## InSbSe₃ [Cmc2₁, orthorhombic], (010) surface plane
band alignment in G0W0 (on r2SCAN's bands) results
ionisation energy by G0W0: 5.90 eV
electron affinity by G0W0 at the most stable face: 5.31 eV